Simulation summary

LC-ωPBE predicts that a Si dangling bond (backed by two Si and one Ge, a centre of the Pb family) near the interface of SiO2 on fully strained Si0.5Ge0.5(001) (a_∥ = a_Si) (0.9 Å into the Si0.5Ge0.5 from interface 1, total charge 0, reaction: Si• + HCl → Si-Cl + H) (remark: one path at one site in one model; a route with other bond changes is lower; the released atom ends up bonded, not free; not checked against measurements) has an apparent activation energy relative to the separated neutral dangling bond and gas-phase HCl of 1.38 eV.